When Li2AgTaO4 (P2/c) is calculated with DFT (r2SCAN), the enthalpy of formation is -2.20 eV/atom. We ran DFT (PBE) on LiUCu2P2 (P-3m1) and found that its enthalpy of formation is -0.59 eV/atom.